DFT results

| Compound | Space group | System | Theory | Remark | Result | experimental value |
|---|---|---|---|---|---|---|
| Mg5ZnGa6 | Immm | (001) surface, 12.7 Å film | HSE06 | doubtful: it includes the strain energy of another functional's geometry | surface formation energy 0.7 J/m^2 | - |
| HgZn6S5Se2 | Cm | arsenic substitutional on sulfur (site 1 of 5), 1/15 substitution | GGA-PBEsol | doubtful: it relaxed to a cell whose proportions differ from the given one's by over 8% | net spin magnetic moment per cell 0.237 Bohr magnetons; largest local spin magnetic moment μ_spin 0.057 Bohr magnetons | - |
| V3W3Cr2 | Immm | - | GGA-PBEsol | - | enthalpy of formation -0.1 eV per atom | - |
| A15 V3Al | - | germanium substitutional on aluminum, 12.5% Ge doping | HSE06 | - | density of states N(E) averaged over approximately EF ± 0.4 eV 1.035 states/eV per atom | - |
| CaRhAsF | P4/nmm | - | r²SCAN | - | density of states N(E) averaged over approximately EF ± 0.4 eV 0.457 states/eV per atom | - |
| Pd3In | Pm-3m | - | r²SCAN | - | a-axis length 3.999 angstrom | - |
| FeCo5Pd | R3m | - | EAM (force field) | - | atomic volume 12 Å³/atom | - |
| MoB | C2/c | zirconium substitutional on molybdenum, 1/14 substitution | HSE06 | - | substitution energy E_sub -0.6 eV | - |
| Ti4SnBiN2 | P-6m2 | antimony substitutional on bismuth, 1/4 substitution | OFR2 | doubtful: it includes the strain energy of another functional's geometry | substitution energy E_sub -0.7 eV | - |
| CaCuF6 | R-3 | - | LDA | doubtful: the run may have ended in a false, metastable or unconverged electronic or spin state | density of states N(E) averaged over approximately EF ± 0.4 eV 0.681 states/eV per atom; largest local spin magnetic moment μ_spin 0.001 Bohr magnetons | - |
| ordered ZnSe0.5Te0.375S0.125 | R3m | - | AM05 | - | me* 0.10 m₀ | - |
| (100) TaWMo2 surface | Immm | 11.1-Å-thick slab | r²SCAN | - | surface formation energy 3.8 J/m^2 | - |
| (110) orthorhombic Mo2C surface | - | 3.7-Å-thick slab | r2SCAN+SOC | - | work function Φ 3.5 eV | Mo2C (phase not stated): work function 4.74 eV |
| (110) Ga2GeTe surface | I-42d | 8.4-Å-thick slab | HISS | - | theoretical band-gap energy 1.4 eV | - |
| La3RhPt2In3 | P31m | lead substitutional on indium, 1/9 substitution | SevenNet-0 (machine-learned potential) | - | substitution energy E_sub 0.2 eV | - |
| Ta2V2Cr3W5Mo4 | I-42m | - | vdW-DF-cx | - | density of states N(E) averaged over approximately EF ± 0.4 eV 0.532 states/eV per atom | - |